When hexagonal ZnTi4C2S (#187) (same cell size and shape as V4ZnC2S) is calculated with r2SCAN, the electronic DOS in a window of about ±0.2 eV centered on the Fermi energy is 0.486 states/eV per atom.

When hexagonal CuMg2 (#194) (same cell size and shape as Mg2Pd) is calculated with AM05, the electronic DOS in a window of about ±0.2 eV centered on the Fermi energy is 0.301 states/eV per atom.

When orthorhombic Ga2InZnBa (#44) is calculated with WC, the electronic DOS in a window of about ±0.2 eV centered on the Fermi energy is 0.380 states/eV per atom.

When Pb4CGe3 (P-4m2) (+3% biaxial strain in the (001) plane, other dimensions held) is calculated with LAK, the electronic DOS in a window of about ±0.2 eV centered on the Fermi energy is 0.248 states/eV per atom.